At the DFT (r2SCAN) level, Ba4PtCu3 (Pmm2, #25) shows an unscreened plasma energy of the conduction electrons of 3.10 eV, an unscreened plasma energy (minimum over polarisation directions) of 2.07 eV, a lowest bulk plasmon energy of 6.23 eV, a Q_LSP (−ε′/ε″) at 633 nm of 0.28, an absorptance averaged over the solar spectrum in the opaque limit of 49 % and a luminous transmittance of a 10 nm thick film of 42 %.
At the r²SCAN+U level, Na2CeNpCl8 (P-1, #2) shows a magnetic moment per atom of 0.4 μB per atom.
According to hybrid DFT (HSE06), FrAsP2O8 (P-3, #147) has a calculated minimum direct band gap of 5.56 eV, a calculated fundamental gap including spin–orbit effects of 5.35 eV and a calculated direct gap Eg,dir with spin-orbit coupling included of 5.52 eV.
According to DFT (r2SCAN), Y5Zr3 (Cmmm, #65) has a mean Bader basin volume V_Bader of Y of 22.8 Å³ and a mean Bader basin volume V_Bader of Zr of 38.1 Å³.
At the r²SCAN+rVV10 level, LiTlPb2I6 (R3, #146) shows a ΔE_hull of 49 meV/atom, a cohesive energy (E_coh) of 2.70 eV per atom, a density ρ of 5.66 g/cm3 and a formation energy per atom including spin-orbit coupling of -0.741 eV per atom.
At the DFT (r2SCAN) level, PdAu2Bi2 (C2/m, #12) shows a formation energy from the elements of -0.1 eV per atom.
At the DFT (r2SCAN) level, WAs2 (Cmc21, #36) shows a ρ × λ (worst axis) of 99.6 ×10⁻¹⁶ Ω m².
According to DFT (r2SCAN), Rh5IrPt4 (P4/mmm, #123) has an absorptive part ε2 of the interband dielectric function averaged from 800 to 2500 nm of 79.
At the DFT (r2SCAN) level, Sr2Ir3AgSb4 (P-4m2, #115) shows a real part of the dielectric constant at a wavelength of 633 nm of -3.3 and an imaginary relative permittivity (2nk) at 633 nm of 8.6.
At the r²SCAN shifted to the HSE06 gap level, TlPbRhF6 (P-31c, #163) shows a long-wavelength refractive index of 1.71, a high-frequency dielectric constant of 2.94, a 589 nm refractive index of 1.75, a long-wavelength birefringence of 0.038, a birefringence value (Δn) at λ = 589 nm of 0.039 and an Abbe number Vd of 29.
According to r²SCAN+rVV10, NaCuBr4 (P21/c, #14) has a me* of 0.99 m₀.
At the DFT (r2SCAN) level, TiPd2Pt5 (Pbam, #55) shows a real part of the dielectric constant at a wavelength of 633 nm of -18 and an imaginary relative permittivity (2nk) at 633 nm of 36.